Computed values

Formula, System, Functional, Remark, Fragmentation energy into adsorbed clusters of 3 and 3 atoms [eV]
a 6-atom Rh cluster on α-cristobalite SiO2(101) with 4.9 NH2 per nm², "lowest form found, unreacted with the surface", r²SCAN+rVV10, "this method missed its lab check; may include a change of the surface itself; rests on an intact structure that is metastable against reacting with the surface; the surface is metastable, as it has a lower form", 3.37
Ni_6 on hydroxylated m-HfO2(-111) (2.3 terminal and 2.3 bridging OH groups per nm²), "most favorable adsorption geometry found, cluster unreacted with the surface", rev-vdW-DF2, the same calculation in r2SCAN+rVV10 missed its lab check; rests on an intact structure that is metastable against reacting with the surface; the program warned about an electronic state, 1.95